Simulation summary

Sc₂NbMo₃ in #166 was studied in PBEsol+DMFT, where its maximum long-time d-shell magnetic moment in the paramagnetic phase equals 0.132 μB, its largest instantaneous d-shell moment m_inst equals 1.782 μB and its quasiparticle mass renormalisation equals 1.072.

Ti (titanium) in #166 was studied in PBEsol+DMFT, where its maximum long-time d-shell magnetic moment in the paramagnetic phase equals 0.183 μB, its largest instantaneous d-shell moment m_inst equals 1.684 μB and its quasiparticle mass renormalisation equals 1.230.

Within PBEsol+DMFT, Ca₂Rh₃Zn in #166 is found to have a maximum long-time d-shell magnetic moment in the paramagnetic phase of 0.114 μB, a largest instantaneous d-shell moment m_inst of 1.083 μB and a quasiparticle mass renormalisation of 1.203.

Within PBEsol+DMFT, Ti₃TaTl₂C₂ in #156 (at 3 GPa) is found to have a maximum long-time d-shell magnetic moment in the paramagnetic phase of 0.103 μB, a largest instantaneous d-shell moment m_inst of 1.565 μB and a quasiparticle mass renormalisation of 1.082.

Y₂TiFe₃Ge₄ in #21 was studied in PBEsol+DMFT, where its maximum long-time d-shell magnetic moment in the paramagnetic phase equals 1.718 μB and its largest instantaneous d-shell moment m_inst equals 2.250 μB.

Ni₃Pd₂Al in #12 was studied in PBEsol+DMFT, where its maximum long-time d-shell magnetic moment in the paramagnetic phase equals 0.328 μB, its largest instantaneous d-shell moment m_inst equals 1.018 μB and its quasiparticle mass renormalisation equals 2.005.

Within PBEsol+DMFT, RbLiCuSe₂ in #119 is found to have a maximum long-time d-shell magnetic moment in the paramagnetic phase of 0.032 μB, a largest instantaneous d-shell moment m_inst of 0.423 μB and a quasiparticle mass renormalisation of 1.013.

Within PBEsol+DMFT, AuNi₃Sn₃ in #8 is found to have a maximum long-time d-shell magnetic moment in the paramagnetic phase of 0.051 μB, a largest instantaneous d-shell moment m_inst of 0.966 μB and a quasiparticle mass renormalisation of 1.212.

Within PBEsol+DMFT, V₃Mn₄Si in #166 is found to have a maximum long-time d-shell magnetic moment in the paramagnetic phase of 0.351 μB, a largest instantaneous d-shell moment m_inst of 1.933 μB and a quasiparticle mass renormalisation of 1.413.

TiMnFe₄ in #216 (+2.25% shear strain between [001] and [110]) was studied in PBEsol+DMFT, where its maximum long-time d-shell magnetic moment in the paramagnetic phase equals 3.298 μB and its largest instantaneous d-shell moment m_inst equals 3.522 μB.

Within PBEsol+DMFT, Ta₃TiMn₈Ga₄ in #221 is found to have a maximum long-time d-shell magnetic moment in the paramagnetic phase of 1.092 μB, a largest instantaneous d-shell moment m_inst of 2.195 μB and a quasiparticle mass renormalisation of 2.287.

Within PBEsol+DMFT, Ba3NiO4 in R-3c is found to have a maximum long-time d-shell magnetic moment in the paramagnetic phase of 1.882 μB and a largest instantaneous d-shell moment m_inst of 1.926 μB.